Simulation summary

- short-circuited capacitor of tetragonal P4mm BaTiO3(001) with O-terminated RuO2(110) electrodes, 11 cation planes thick, ending in BaO, rutile RuO2 strained to fit the film, single domain, polarity named as it started, planes counted from the interface that the polarization points away from: r2SCAN+rVV10 (remark: not checked against measurements; the film didn't stay uniform, so its phase and any polarization are only the starting ones; an interface reacted) out-of-plane component of the cation–anion relative polar displacement for cation layer 1 0.50 Å, out-of-plane component of the cation–anion relative polar displacement for cation layer 2 0.18 Å, out-of-plane component of the cation–anion relative polar displacement for cation layer 3 0.05 Å, out-of-plane component of the cation–anion relative polar displacement for cation layer 4 0.10 Å, out-of-plane component of the cation–anion relative polar displacement for cation layer 5 0.08 Å, out-of-plane component of the cation–anion relative polar displacement for cation layer 6 0.09 Å
- shorted metal/Al0.67Sc0.33N/metal structure ((0001)-oriented wurtzite film, Ru(0001) electrodes), 10 cation planes thick, ordered alloy with zigzag chains of the rarer cation, hcp Ru strained to fit the film, abrupt single-domain model, planes counted from the interface that the polarization points away from: r2SCAN+rVV10 (remark: not checked against measurements) out-of-plane component of the cation–anion relative polar displacement for cation layer 1 0.50 Å, out-of-plane component of the cation–anion relative polar displacement for cation layer 2 0.51 Å, out-of-plane component of the cation–anion relative polar displacement for cation layer 3 0.51 Å, out-of-plane component of the cation–anion relative polar displacement for cation layer 4 0.51 Å, out-of-plane component of the cation–anion relative polar displacement for cation layer 5 0.51 Å, out-of-plane component of the cation–anion relative polar displacement for cation layer 6 0.51 Å